Simulation summary

| crystal | space group | theory | result |
|---|---|---|---|
| Al3MnNi2 | P-3m1 | r²SCAN | density 5.55 g/cm³; energy above competing phases 59 meV/atom; cohesive energy 4.38 eV/atom; states at Fermi level 0.35 per eV per atom |
| NbS6SiSn2 | R-3m | r2SCAN+rVV10 | density 4.07 g/cm³; energy above competing phases 174 meV/atom; cohesive energy 4.34 eV/atom; states at Fermi level 0.24 per eV per atom |
| FeScTiO5 | P-1 | r2SCAN+U | density 4.17 g/cm³ |
| AuScTe3 | Pnma | r2SCAN+rVV10 | density 7.08 g/cm³; energy above competing phases 129 meV/atom; cohesive energy 3.74 eV/atom; states at Fermi level 0.19 per eV per atom |